{"compound": "LaBaTlBr6", "space_group": "No. 174", "method": "r2SCAN+rVV10", "net magnetic moment [μB per atom]": 0.00}
{"compound": "K3YF6 (potassium hexafluoroyttrate)", "space_group": "No. 225", "method": "hybrid DFT (HSE06)", "calculated band gap [eV]": 7.96}
{"compound": "RbLuZnF6", "space_group": "F-43m", "method": "DFT (r2SCAN)", "net magnetic moment [μB per atom]": 0.00}
{"compound": "Cu2MgLa", "space_group": "No. 194", "method": "DFT (r2SCAN)", "net magnetic moment [μB per atom]": 0.00}
{"compound": "FeAgSe2", "space_group": "No. 115", "method": "DFT (r2SCAN)", "net magnetic moment [μB per atom]": 0.00}
{"compound": "TiBaO2F2", "space_group": "No. 9", "method": "GW (G0W0@r2SCAN)", "calculated band gap [eV]": 5.61}
{"compound": "Ta2WH3", "space_group": "Cccm", "method": "DFT (r2SCAN)", "net magnetic moment [μB per atom]": 0.00}
{"compound": "KNO3 (nitrate of potash)", "space_group": "No. 160", "method": "r2SCAN+rVV10", "net magnetic moment [μB per atom]": 0.00}
{"compound": "Ni2MgP2", "space_group": "No. 139", "method": "DFT (r2SCAN)", "net magnetic moment [μB per atom]": 0.00}
{"compound": "KLi5Se3", "space_group": "Imm2", "method": "r2SCAN+rVV10", "formation energy [eV per atom]": -1.26}
{"compound": "InTlPd2", "space_group": "No. 225", "method": "DFT (r2SCAN)", "width of the hyperbolic range of photon energy [eV]": 0.00, "chroma C*": 3, "lightness L*": 79, "redness a*": 2, "yellowness b*": 2, "least plasma energy over polarisations [eV]": 6.94}
{"compound": "NaK3Ge4", "space_group": "No. 63", "method": "DFT (r2SCAN)", "density [g/cm³]": 2.91, "energy above competing phases [meV/atom]": 28, "cohesive energy [eV/atom]": 2.65}